DFT results

| Formula | System | Theory | Remark | Shortest bond from adsorbate S to surface W [Å] | Largest change in S-H bond length on adsorption [Å] |
|---|---|---|---|---|---|
| H₂S on unpassivated, bare W(110) | intact molecule, surface coverage 0.88 nm^-2 | r²SCAN+rVV10 | at best metastable, as a reacted form is lower in r2SCAN+rVV10 | 2.44 | 0.024 |